scalar-relativistic r²SCAN predicts that a free pair of neutral helium and zirconium atoms (lowest electronic state found, spin-unrestricted) has an expectation value of S² (1.3 Å apart) of 6.00, an expectation value of S² (1.4 Å apart) of 6.00, an expectation value of S² (1.5 Å apart) of 6.00, an expectation value of S² (1.6 Å apart) of 6.00, an expectation value of S² (1.8 Å apart) of 6.00 and an expectation value of S² (2 Å apart) of 6.00.

scalar-relativistic r²SCAN gives a free pair of neutral carbon and iridium atoms (lowest electronic state found, spin-unrestricted) an expectation value of S² (0.2 Å apart) of 0.76, an expectation value of S² (0.25 Å apart) of 0.76, an expectation value of S² (0.3 Å apart) of 0.76, an expectation value of S² (0.35 Å apart) of 0.76, an expectation value of S² (0.4 Å apart) of 0.76 and an expectation value of S² (0.45 Å apart) of 0.76.

scalar-relativistic r²SCAN predicts that a free pair of neutral rhenium and mercury atoms (lowest electronic state found, spin-unrestricted) has an expectation value of S² (1 Å apart) of 3.76, an expectation value of S² (1.1 Å apart) of 3.76, an expectation value of S² (1.2 Å apart) of 3.76, an expectation value of S² (1.3 Å apart) of 3.76, an expectation value of S² (1.4 Å apart) of 3.76 and an expectation value of S² (1.5 Å apart) of 3.77.

scalar-relativistic r²SCAN predicts that a free pair of neutral boron and cesium atoms (lowest electronic state found, spin-unrestricted) (remark: the basis may hold a barely bound electron too tightly) has an expectation value of S² (0.15 Å apart) of 0.00 and an expectation value of S² (0.45 Å apart) of 2.02.

scalar-relativistic r²SCAN gives a free pair of neutral lanthanum and thallium atoms (lowest electronic state found, spin-unrestricted) an expectation value of S² (0.4 Å apart) of 0.00, an expectation value of S² (0.45 Å apart) of 0.00, an expectation value of S² (0.5 Å apart) of 0.00, an expectation value of S² (0.6 Å apart) of 0.00, an expectation value of S² (0.7 Å apart) of 6.01 and an expectation value of S² (0.8 Å apart) of 0.00.

scalar-relativistic r²SCAN gives a free pair of neutral potassium and tin atoms (lowest electronic state found, spin-unrestricted) an expectation value of S² (2 Å apart) of 0.76, an expectation value of S² (2.2 Å apart) of 3.75, an expectation value of S² (2.4 Å apart) of 3.75, an expectation value of S² (2.6 Å apart) of 3.75 and an expectation value of S² (2.8 Å apart) of 3.75.

scalar-relativistic r²SCAN predicts that an isolated pair of neutral Li and C atoms (lowest electronic state found, spin-unrestricted) has an expectation value of S² (0.25 Å apart) of 0.76, an expectation value of S² (0.3 Å apart) of 0.76, an expectation value of S² (0.35 Å apart) of 0.76, an expectation value of S² (0.4 Å apart) of 0.76, an expectation value of S² (0.45 Å apart) of 0.76 and an expectation value of S² (0.5 Å apart) of 0.76.

scalar-relativistic r²SCAN gives a free pair of neutral fluorine and titanium atoms (lowest electronic state found, spin-unrestricted) an expectation value of S² (0.4 Å apart) of 0.75, an expectation value of S² (0.45 Å apart) of 0.75, an expectation value of S² (0.5 Å apart) of 3.75, an expectation value of S² (0.6 Å apart) of 3.75, an expectation value of S² (0.7 Å apart) of 3.75 and an expectation value of S² (0.8 Å apart) of 3.75.

scalar-relativistic r²SCAN predicts that a free pair of neutral beryllium and argon atoms (lowest electronic state found, spin-unrestricted) has an expectation value of S² (3.5 Å apart) of 0.00.

scalar-relativistic r²SCAN predicts that a free pair of neutral sulfur and silver atoms (lowest electronic state found, spin-unrestricted) has an expectation value of S² (0.25 Å apart) of 0.75, an expectation value of S² (0.3 Å apart) of 3.77, an expectation value of S² (0.35 Å apart) of 0.75, an expectation value of S² (0.4 Å apart) of 0.75, an expectation value of S² (0.45 Å apart) of 0.75 and an expectation value of S² (0.5 Å apart) of 0.75.

scalar-relativistic r²SCAN gives an isolated pair of neutral N and Al atoms (lowest electronic state found, spin-unrestricted) an expectation value of S² (0.3 Å apart) of 0.00, an expectation value of S² (0.35 Å apart) of 0.00, an expectation value of S² (0.4 Å apart) of 0.00, an expectation value of S² (0.45 Å apart) of 0.00, an expectation value of S² (0.5 Å apart) of 0.00 and an expectation value of S² (0.6 Å apart) of 0.00.

scalar-relativistic r²SCAN gives an isolated pair of neutral Sn and I atoms (lowest electronic state found, spin-unrestricted) an expectation value of S² (0.8 Å apart) of 3.80, an expectation value of S² (0.9 Å apart) of 0.76, an expectation value of S² (1 Å apart) of 0.77, an expectation value of S² (1.1 Å apart) of 0.76, an expectation value of S² (1.2 Å apart) of 0.76 and an expectation value of S² (1.3 Å apart) of 0.76.

scalar-relativistic r²SCAN gives a free pair of neutral helium and barium atoms (lowest electronic state found, spin-unrestricted) an expectation value of S² (0.8 Å apart) of 2.01, an expectation value of S² (0.9 Å apart) of 2.01, an expectation value of S² (1 Å apart) of 2.01, an expectation value of S² (1.1 Å apart) of 2.00, an expectation value of S² (1.2 Å apart) of 0.00 and an expectation value of S² (1.3 Å apart) of 0.00.

scalar-relativistic r²SCAN predicts that a free pair of neutral lithium and cobalt atoms (lowest electronic state found, spin-unrestricted) has an expectation value of S² (0.07 Å apart) of 0.00, an expectation value of S² (0.1 Å apart) of 0.00, an expectation value of S² (0.125 Å apart) of 0.00, an expectation value of S² (0.15 Å apart) of 0.00, an expectation value of S² (0.2 Å apart) of 0.00 and an expectation value of S² (0.25 Å apart) of 0.00.

scalar-relativistic r²SCAN gives a free pair of neutral boron and iodine atoms (lowest electronic state found, spin-unrestricted) an expectation value of S² (1.8 Å apart) of 0.00 and an expectation value of S² (2 Å apart) of 0.00.

scalar-relativistic r²SCAN gives a free pair of neutral magnesium and zinc atoms (lowest electronic state found, spin-unrestricted) an expectation value of S² (1.1 Å apart) of 2.01, an expectation value of S² (1.2 Å apart) of 2.01, an expectation value of S² (1.3 Å apart) of 2.01, an expectation value of S² (1.4 Å apart) of 2.01, an expectation value of S² (1.5 Å apart) of 2.01 and an expectation value of S² (1.6 Å apart) of 2.01.

scalar-relativistic r²SCAN gives an isolated pair of neutral Li and Ar atoms (lowest electronic state found, spin-unrestricted) an expectation value of S² (2 Å apart) of 0.75, an expectation value of S² (2.2 Å apart) of 0.75, an expectation value of S² (2.4 Å apart) of 0.75, an expectation value of S² (2.6 Å apart) of 0.75, an expectation value of S² (2.8 Å apart) of 0.75 and an expectation value of S² (3 Å apart) of 0.75.

scalar-relativistic r²SCAN gives a free pair of neutral helium and copper atoms (lowest electronic state found, spin-unrestricted) an expectation value of S² (0.05 Å apart) of 0.76, an expectation value of S² (0.07 Å apart) of 0.76, an expectation value of S² (0.1 Å apart) of 0.76, an expectation value of S² (0.125 Å apart) of 0.76, an expectation value of S² (0.15 Å apart) of 0.76 and an expectation value of S² (0.2 Å apart) of 0.76.

scalar-relativistic r²SCAN gives an isolated pair of neutral Ne and Cl atoms (lowest electronic state found, spin-unrestricted) an expectation value of S² (1.5 Å apart) of 0.75, an expectation value of S² (1.6 Å apart) of 0.75, an expectation value of S² (1.8 Å apart) of 0.76, an expectation value of S² (2 Å apart) of 0.76, an expectation value of S² (2.2 Å apart) of 0.76 and an expectation value of S² (2.4 Å apart) of 0.76.

scalar-relativistic r²SCAN gives a free pair of neutral potassium and molybdenum atoms (lowest electronic state found, spin-unrestricted) an expectation value of S² (2 Å apart) of 8.83, an expectation value of S² (2.2 Å apart) of 8.89, an expectation value of S² (2.4 Å apart) of 8.94, an expectation value of S² (2.6 Å apart) of 8.97, an expectation value of S² (2.8 Å apart) of 9.00 and an expectation value of S² (3 Å apart) of 9.04.

scalar-relativistic r²SCAN gives a free pair of neutral chlorine and cesium atoms (lowest electronic state found, spin-unrestricted) an expectation value of S² (0.25 Å apart) of 2.02, an expectation value of S² (0.3 Å apart) of 2.93, an expectation value of S² (0.35 Å apart) of 0.00, an expectation value of S² (0.4 Å apart) of 0.00, an expectation value of S² (0.45 Å apart) of 0.00 and an expectation value of S² (0.5 Å apart) of 2.01.

scalar-relativistic r²SCAN gives a free pair of neutral gold and bismuth atoms (lowest electronic state found, spin-unrestricted) an expectation value of S² (0.45 Å apart) of 0.00, an expectation value of S² (0.5 Å apart) of 0.00, an expectation value of S² (0.6 Å apart) of 3.01, an expectation value of S² (0.7 Å apart) of 0.00, an expectation value of S² (0.8 Å apart) of 0.00 and an expectation value of S² (0.9 Å apart) of 0.00.

scalar-relativistic r²SCAN gives an isolated pair of neutral Al and Os atoms (lowest electronic state found, spin-unrestricted) an expectation value of S² (0.25 Å apart) of 0.75, an expectation value of S² (0.3 Å apart) of 0.75, an expectation value of S² (0.35 Å apart) of 0.76, an expectation value of S² (0.4 Å apart) of 0.76, an expectation value of S² (0.45 Å apart) of 0.76 and an expectation value of S² (0.5 Å apart) of 0.76.

scalar-relativistic r²SCAN predicts that a free pair of neutral silicon and indium atoms (lowest electronic state found, spin-unrestricted) has an expectation value of S² (1.2 Å apart) of 0.76, an expectation value of S² (1.3 Å apart) of 0.76, an expectation value of S² (1.4 Å apart) of 0.76, an expectation value of S² (1.5 Å apart) of 0.76, an expectation value of S² (1.6 Å apart) of 0.76 and an expectation value of S² (1.8 Å apart) of 0.76.

scalar-relativistic r²SCAN gives a free pair of neutral yttrium and bismuth atoms (lowest electronic state found, spin-unrestricted) an expectation value of S² (1.4 Å apart) of 2.01, an expectation value of S² (1.5 Å apart) of 2.01, an expectation value of S² (1.6 Å apart) of 2.01, an expectation value of S² (1.8 Å apart) of 0.66, an expectation value of S² (2 Å apart) of 0.56 and an expectation value of S² (2.2 Å apart) of 0.05.

scalar-relativistic r²SCAN gives a free pair of neutral selenium and tantalum atoms (lowest electronic state found, spin-unrestricted) an expectation value of S² (0.35 Å apart) of 0.75, an expectation value of S² (0.4 Å apart) of 0.75, an expectation value of S² (0.45 Å apart) of 0.76, an expectation value of S² (0.5 Å apart) of 0.75, an expectation value of S² (0.6 Å apart) of 0.75 and an expectation value of S² (0.7 Å apart) of 0.75.

scalar-relativistic r²SCAN predicts that a free pair of neutral helium and fluorine atoms (lowest electronic state found, spin-unrestricted) has an expectation value of S² (0.05 Å apart) of 0.75, an expectation value of S² (0.07 Å apart) of 0.75, an expectation value of S² (0.1 Å apart) of 0.75, an expectation value of S² (0.125 Å apart) of 0.75, an expectation value of S² (0.15 Å apart) of 0.75 and an expectation value of S² (0.2 Å apart) of 0.75.

scalar-relativistic r²SCAN gives a free pair of neutral carbon and molybdenum atoms (lowest electronic state found, spin-unrestricted) an expectation value of S² (0.125 Å apart) of 0.00, an expectation value of S² (0.15 Å apart) of 0.00, an expectation value of S² (0.2 Å apart) of 0.00, an expectation value of S² (0.25 Å apart) of 0.00, an expectation value of S² (0.3 Å apart) of 0.00 and an expectation value of S² (0.35 Å apart) of 0.00.

scalar-relativistic r²SCAN predicts that an isolated pair of neutral Tc and Sn atoms (lowest electronic state found, spin-unrestricted) has an expectation value of S² (0.35 Å apart) of 3.77, an expectation value of S² (0.4 Å apart) of 0.78, an expectation value of S² (0.45 Å apart) of 1.46, an expectation value of S² (0.5 Å apart) of 15.77, an expectation value of S² (0.6 Å apart) of 0.75 and an expectation value of S² (0.7 Å apart) of 0.75.

scalar-relativistic r²SCAN predicts that a free pair of neutral gallium and antimony atoms (lowest electronic state found, spin-unrestricted) has an expectation value of S² (0.3 Å apart) of 0.00, an expectation value of S² (0.35 Å apart) of 2.00, an expectation value of S² (0.4 Å apart) of 1.00, an expectation value of S² (0.45 Å apart) of 2.01, an expectation value of S² (0.5 Å apart) of 2.01 and an expectation value of S² (0.6 Å apart) of 0.07.

scalar-relativistic r²SCAN predicts that a free pair of neutral calcium and rhodium atoms (lowest electronic state found, spin-unrestricted) has an expectation value of S² (0.25 Å apart) of 0.77, an expectation value of S² (0.3 Å apart) of 0.75, an expectation value of S² (0.35 Å apart) of 3.76, an expectation value of S² (0.4 Å apart) of 3.76, an expectation value of S² (0.45 Å apart) of 0.75 and an expectation value of S² (0.5 Å apart) of 0.75.

scalar-relativistic r²SCAN gives a free pair of neutral scandium and krypton atoms (lowest electronic state found, spin-unrestricted) an expectation value of S² (0.6 Å apart) of 0.75, an expectation value of S² (0.7 Å apart) of 0.75, an expectation value of S² (0.8 Å apart) of 0.76, an expectation value of S² (0.9 Å apart) of 0.75, an expectation value of S² (1 Å apart) of 8.76 and an expectation value of S² (1.1 Å apart) of 8.76.